Calculated properties

| compound | system | method | remark | result |
|---|---|---|---|---|
| methylated amorphous SiO2 with 2.8 Si-CH3/nm² and 1.4 OH/nm² (model of SiOCH) | reaction [C5H9N2]* + RuO4 → [C5H9N2]O2RuO2* at a full inhibitor layer of 1,3-dimethylimidazol-2-ylidene (bound by IMe + H* → C5H9N2*; 0.7 per nm²), simulation cell cross-section 1.45 nm² | optB88-vdW//r2SCAN+rVV10 | not checked against measurements; an unconfirmed saddle; one patch of a glass that a learned potential made; the slab may have a lower form | ETS relative to the separated reactants 0.16 eV; ΔE‡ (from the adsorbed state) 0.69 eV |
| clean (0001) facet of Ru | reaction Hf(MeCp)2Me(OMe) → C14H19HfO* + H* (by C-H scission; Hf(MeCp)2Me(OMe) = methoxo(methyl)bis(methylcyclopentadienyl)hafnium) at a full inhibitor layer of 3-hexyne (bound by hexyne → C6H9* + ½ H2; 3.2 per nm²), less one molecule per cell,, simulation cell cross-section 1.57 nm² | rev-vdW-DF2//r2SCAN+rVV10 | not checked against measurements | ETS relative to the separated reactants 0.50 eV; ΔE‡ (from the adsorbed state) 1.02 eV; transition-state energy difference between the inhibited and uninhibited surfaces (inhibited − uninhibited, each at its best site) 2.23 eV; reaction energy before product desorption, relative to the separated reactants -0.07 eV |
| bare W(110) | reaction [C5H4N]* + HfCp2Me2 → Me* + [C5H4N]Hf(C5H5)2Me* (HfCp2Me2 = bis(cyclopentadienyl)dimethylhafnium) at a full inhibitor layer of pyridine (bound by pyridine → C5H4N* + ½ H2; 4.7 per nm²), less one molecule per cell,, 1.48 nm² cell | rev-vdW-DF2//r2SCAN+rVV10 | not checked against measurements; from a constrained structure, not a true saddle | ETS relative to the separated reactants 1.07 eV; ΔE‡ (from the adsorbed state) 2.11 eV |
| a-Al2O3 with 7.2 F/nm² | reaction F* + aniline → NHPh* + HF, simulation cell cross-section 1.11 nm² | optB88-vdW//r2SCAN+rVV10 | r2SCAN+rVV10 missed its lab check on barriers; one patch of a glass that a learned potential made; the slab has a lower form | ETS relative to the separated reactants 0.20 eV |
| a-Si3N4 with 4.3 NH2/nm² and 4.3 NH/nm² | reaction [C11H19O2]* + Ru(EtCp)2 → EtCp* + [C11H19O2]Ru(EtCp) (Ru(EtCp)2 = bis(ethylcyclopentadienyl)ruthenium) at a full inhibitor layer of 2,2,6,6-tetramethyl-3,5-heptanedione (enol) (bound by Hthd + NH2* → C11H19O2* + NH3; 1.7 per nm²), less one molecule per cell,, simulation cell cross-section 1.16 nm² | optB88-vdW//r2SCAN+rVV10 | not checked against measurements; from a constrained structure, not a true saddle; its edge-sharing tetrahedra may be unusually reactive; one patch of a glass that a learned potential made; the reference layer relaxed to a lower form; the slab has a lower form | ETS relative to the separated reactants 5.93 eV |
| clean TiN(100) | reaction MoCl5 → MoCl4* + Cl* at a full inhibitor layer of butylphosphonic acid (bound by BuPO3H2 → PC4H10O3* + ½ H2; 5.6 per nm²), less one molecule per cell,, simulation cell cross-section 1.78 nm² | rev-vdW-DF2//r2SCAN+rVV10 | not checked against measurements; an unconfirmed saddle | ETS relative to the separated reactants -0.38 eV; transition-state energy difference between the inhibited and uninhibited surfaces (inhibited − uninhibited, each at its best site) 4.45 eV |
| amorphous HfO2 with 6.7 OH per nm² | reaction O-H* + HfCp(NMe2)3 → O-Hf(C5H5)(NMe2)2* + HNMe2 (HfCp(NMe2)3 = (cyclopentadienyl)tris(dimethylamido)hafnium) at a full inhibitor layer of 3-hexyne (bound by hexyne + H* → C6H11*; 2.5 per nm²), less one molecule per cell,, 1.19 nm² cell | r2SCAN+rVV10 | not checked against measurements; one patch of a glass that a learned potential made | ETS relative to the separated reactants -0.35 eV; ΔE‡ (from the adsorbed state) 0.73 eV; transition-state energy difference between the inhibited and uninhibited surfaces (inhibited − uninhibited, each at its best site) 1.38 eV |
| disordered RuO2/Ru(0001) with 3.8 OH nm⁻², a stand-in for ruthenium's native oxide | reaction O-H* + Ru(tmm)(CO)3 → O-Ru(CO)3(tmm·H)* (Ru(tmm)(CO)3 = tricarbonyl(trimethylenemethane)ruthenium) at a full inhibitor layer of (dimethylamino)trimethylsilane (bound by SiMe3(NMe2) + H* → SiC3H9* + C2H7N; 2.5 per nm²), simulation cell cross-section 1.57 nm² | r2SCAN+rVV10 | not checked against measurements; a surface atom is drawn up, over an unknown barrier; from a constrained structure, not a true saddle; one patch of a glass that a learned potential made; the true top may be higher | ETS relative to the separated reactants 1.91 eV; ΔE‡ (from the adsorbed state) 2.45 eV; transition-state energy difference between the inhibited and uninhibited surfaces (inhibited − uninhibited, each at its best site) 1.99 eV |
| Si(100)-(2×1) surface with one OH and one H per dimer and all OH groups aligned on one side of the row | reaction O-[C3H9Si]* + Ru(EtCp)2 → O-Ru(EtCp)* + [C3H9Si]EtCp (Ru(EtCp)2 = bis(ethylcyclopentadienyl)ruthenium) at a full inhibitor layer of (dimethylamino)trimethylsilane (bound by SiMe3(NMe2) + H* → SiC3H9* + C2H7N; 3.4 per nm²), less one molecule per cell,, simulation cell cross-section 1.18 nm² | rev-vdW-DF2//r2SCAN+rVV10 | not checked against measurements; from a constrained structure, not a true saddle | ETS relative to the separated reactants 3.93 eV; ΔE‡ (from the adsorbed state) 4.81 eV |
| clean (110) facet of Mo | reaction MoO2Cl2 → MoO2Cl2* (between the inhibitors) at a full inhibitor layer of butylamine (bound by BuNH2 → C4H10N* + ½ H2; 5.9 per nm²), simulation cell cross-section 1.54 nm² | rev-vdW-DF2//r2SCAN+rVV10 | not checked against measurements; the inhibitors move aside, over an unknown barrier; the top may be a constrained point on the way into the layer | ETS relative to the separated reactants 1.71 eV |
| a-TiO2 with a surface OH coverage of 4.1 per nm² | reaction Ru(tmm)(CO)3 → Ru(tmm)(CO)2* + CO (Ru(tmm)(CO)3 = tricarbonyl(trimethylenemethane)ruthenium) at a full inhibitor layer of (dimethylamino)trimethylsilane (bound by SiMe3(NMe2) + H* → SiC3H9* + C2H7N; 3.4 per nm²), less one molecule per cell,, simulation cell cross-section 1.46 nm² | HSE06-D3(BJ)//r2SCAN+rVV10 | not checked against measurements; one patch of a glass that a learned potential made | ETS relative to the separated reactants 1.20 eV; ΔE‡ (from the adsorbed state) 1.87 eV; transition-state energy difference between the inhibited and uninhibited surfaces (inhibited − uninhibited, each at its best site) 0.40 eV; reaction energy before product desorption, relative to the separated reactants 0.61 eV; ΔE_rxn (separated reactants → separated products) 0.83 eV |
| porous organosilicate glass (SiCOH) with two methyl groups to three Si (modelled as Si27C18O45H54) | reaction Si-O + HF → Si-F + H-O of one molecule with one Si-O bond, at one 1.64 Å bond picked for a low transition state, with the attacked Si bonded to 3 O and 1 C, and the leaving O to 2 Si at an angle of 128° to the bond | r2SCAN+rVV10 | barely checked against measurements; the glass is a bond-switching model; probably about 0.2 eV too low, to judge by coupled cluster on molecules | transition-state energy relative to the gas-phase molecule and pristine glass 0.62 eV; Ea (from the molecule's lowest state next to the bond) 1.01 eV |